{"formula": "H8 Pb1 Sn1", "sg": "Amm2, No. 38", "xc": "rev-vdW-DF2", "calculated band gap [eV]": 0.00}